Computed values

| compound | space group | system | method | density of electronic states g(E) within roughly 0.4 eV on either side of the Fermi level [states/eV per atom] | ΔE vs. the undeformed cell [meV atom⁻¹] | ⟨σ∥⟩ (tension positive) [GPa] |
|---|---|---|---|---|---|---|
| YSc6N7 | R-3m | -1% biaxial strain in the (0001) plane | DFT (PBEsol) | 0.045 | 3.623 | -4.834 |